LDA run on fluorite-type platinum dialuminide, Mn_Al, 1 in 16 finished: electronic DOS in a window of about ±0.4 eV centered on the Fermi energy = 0.434 states/eV per atom, spin polarisation in the vicinity of the Fermi level = -8.73 %, net spin magnetisation per cell = 3.705 μ_B, maximum atom-resolved spin moment = 3.440 μ_B